Calculated properties

Crystal, System, Theory, Remark, Shortest bond length Si-Ni [Å], Longest bond length Si-Ni [Å], Bond length Si-Si [Å], Bond length Si-Cl (to the adsorbate) [Å], Bond length Si-Ta (to the adsorbate) [Å]
"bare NiSi(010), in the setting Pnma, whose b is the shortest axis", "surface Si atom (bonded to 4 Ni and Si, and to Cl and Ta of the adsorbate; level with the adsorbate-free surface's top heavy atom) beside intact adsorbed TaCl5, coverage 0.89 per nm²", r²SCAN+rVV10, "the thin slab distorts; the surface is metastable, as it has a lower form; at best metastable, as a reacted form is lower", 2.32, 2.41, 2.49, 2.18, 3.10